First-principles data

C2H5 adsorbed on Rh(111) precovered with 1.9 (MeCp) per nm², 1.57 nm² cell by rev-vdW-DF2 → shortest adsorbate-to-substrate C–Rh bond distance 2.10 angstrom, longest C-H bond length in the adsorbate 1.11 angstrom, d(C–C) in the adsorbate 1.52 angstrom